| formula | system | functional | remark | result |
|---|---|---|---|---|
| AlN (P63mc) at a doping level of 3.0×10²¹ cm⁻³ (6.25% substitution of Al by C) | periodic charge-neutral dopants, lattice of the undoped crystal from r2SCAN, site point group m, no spin-orbit coupling | LAK on r²SCAN geometries | not checked against measurements; one dopant per cell can't show mixed charge states | number of free carriers per dopant in the host's bands 0.00 |
| cubic In2O3 (space group Ia-3) in which Y replaces 1.56% of the In atoms (4.8×10²⁰ cm⁻³) | r2SCAN cell dimensions of the dopant-free crystal, periodic neutral dopants on 6-coordinate sites with O ligands, local point group 2, spin-orbit effects excluded | r2SCAN | not checked against measurements; another form is close in energy, and other methods may prefer it | number of free carriers per dopant in the host's bands 0.00 |
| 2H-WSe2:Mn (P63/mmc, [Mn] = 6.7×10²⁰ cm⁻³, 4.17% of W sites) | no SOC, bulk layered, periodic neutral dopants at the undoped r2SCAN+rVV10 lattice constants, mm2 site | TASK on r²SCAN+rVV10 geometries | not checked against measurements; another form is close in energy, and other methods may prefer it; one dopant per cell can't show mixed charge states | number of free carriers per dopant in the host's bands 0.00 |
| 2H-MoTe2:O (P63/mmc, [O] = 2.6×10²⁰ cm⁻³, 1% of Te sites) | layered bulk, neutral dopants in a periodic supercell, undoped r2SCAN+rVV10 lattice parameters, without SOC | LAK on r²SCAN+rVV10 geometries | not checked against measurements | number of free carriers per dopant in the host's bands 0.00 |
| lead-doped silicon (Fd-3m) with a substitutional dopant concentration of 3.9×10²⁰ cm⁻³ (0.781 at.%) | periodic charge-neutral doping, pristine r2SCAN lattice constants, SOC not included | HSE06 on r²SCAN geometries | not checked against measurements | number of free carriers per dopant in the host's bands 0.00; theoretical band gap of the undoped host 1.143 eV; theoretical gap between the doped cell's filled and empty bands (at the sampled k-points) 1.097 eV |
| 3C-SiC (F-43m) with Mn on 3.12% of the C sites (1.5×10²¹ cm⁻³) | periodic array of neutral dopants, at the undoped r2SCAN lattice, site symmetry m, no spin-orbit coupling | LAK on r²SCAN geometries | not checked against measurements; another form is close in energy, and other methods may prefer it; one dopant per cell can't show mixed charge states | number of free carriers per dopant in the host's bands 0.00 |
| 2H-MoS2:Te (P63/mmc, [Te] = 3.7×10²⁰ cm⁻³, 1% of S sites) | layered bulk, neutral dopants in a periodic supercell, undoped r2SCAN+rVV10 lattice parameters, without SOC | LAK on r²SCAN+rVV10 geometries | not checked against measurements | number of free carriers per dopant in the host's bands 0.00 |
| 2H-MoSe2 (P63/mmc) with F on 6.25% of the Se sites (2.0×10²¹ cm⁻³) | bulk layered crystal, periodic array of neutral dopants, at the undoped r2SCAN+rVV10 lattice, site symmetry m, no spin-orbit coupling | HSE06 on r²SCAN+rVV10 geometries | not checked against measurements; another form is close in energy, and other methods may prefer it; one dopant per cell can't show mixed charge states | number of free carriers per dopant in the host's bands 0.00 |